Simulation summary

Calculations on NiZrSi2 (P4/mmm, tetragonal) with GGA-PBE yield a cell volume per atom of 14.6 Å3/atom.
Calculations on Sn3GeSe4 (P4/mmm, tetragonal) with r²SCAN yield a cell volume per atom of 26.0 Å3/atom.
Calculations on ZrCeBa2O6 (P4/mmm, tetragonal) (+2.4% uniaxial deformation along [110], cell otherwise fixed) with GGA-PBEsol yield a theoretical band-gap energy of 2.24 eV.
Calculations on PbGe2SiO8 (C2) with rSCAN yield a theoretical band-gap energy of 2.06 eV.
With HSE, we obtain for AlGa3As3Sb (P3m1, trigonal) (under biaxial strain of -2.4% in the (10-10) plane) (remark: doubtful: the step to a band edge, which was taken from another method's bands, may not hold here) a theoretical band-gap energy of 0.00 eV.
Calculations on CrO3 (Ama2, orthorhombic) with PBE+D3(BJ) (remark: doubtful) yield a hole effective mass (harmonic mean over directions) of 2.545 mₑ.
Calculations on SbAlSe2Te (R3m) with HSE yield a theoretical lowest direct bandgap of 0.553 eV.
Calculations on FeCo2Ni (P4mm) with GGA-PBE yield an intraband plasma frequency ωp (E ∥ c) of 5.583 eV, an orientationally averaged ρλ figure of merit of 7.216 10⁻¹⁶ Ω m², a resistivity–mean free path product in the basal plane of 6.230 10⁻¹⁶ Ω m² and a c-axis resistivity scaling figure of merit (ρ0λ) of 10.56 10⁻¹⁶ Ω m².
With rev-vdW-DF2, we obtain for Ga2NP (P-6m2, hexagonal) a cell volume per atom of 20.3 Å3/atom.
With GGA-PBEsol, we obtain for a sheet of WS2 (-1% biaxial strain in its plane) a conduction band minimum below the vacuum level of 3.54 eV.
With GGA-PBEsol, we obtain for MnMoWB2 (Cmmm, orthorhombic) a DOS within ~0.2 eV of EF of 0.499 states/eV per atom, a spin polarisation of the electronic states near the Fermi level of 9.66 % and a maximum site-projected spin moment of 1.836 μB.
With PET-OMAD-S+D3(BJ) (machine-learned potential), we obtain for In2SeS (P-6m2) a Hill-averaged shear modulus GH of 18.32 GPa, a Hill Young's modulus EH of 47.36 GPa, a C11 of 73.62 GPa, a C12 of 30.69 GPa, a C13 of 19.38 GPa and a C33 of 60.22 GPa.
With revPBE, we obtain for InAuSe2 (P3m1, trigonal) a DOS within ~0.2 eV of EF of 0.170 states/eV per atom.
With MS2, we obtain for WGeSi (Cm, monoclinic) (remark: doubtful: it includes the strain energy of another functional's geometry) an enthalpy of formation of -0.11 eV/atom.
With PBE+D3(BJ), we obtain for TiHfSe2Te2 (P3m1, trigonal) (under biaxial strain of -0.5% in the (0001) plane) an energy relative to the unstrained structure of 0.554 meV/atom and an average in-plane stress (tensile positive) of -0.561 GPa.
Calculations on HgZnTe2 (P-4m2) (-2.25% uniaxial strain along [110], other dimensions held) with PBE+D4 yield a theoretical lowest direct bandgap of 0.259 eV.